Simulation summary

Q: What does RPBE on rescaled r2SCAN geometries give for the V_Si–H complex in CoSi [P213] (H next to 3 Co) (remark: not checked against measurements)?
A: The binding energy Eb between the vacancy and the H interstitial (zero-point vibrations omitted, positive if binding is favourable) is 1.25 eV and the H–vacancy binding energy (relative to interstitial H, positive for attraction, with r2SCAN ZPE correction) is 1.26 eV.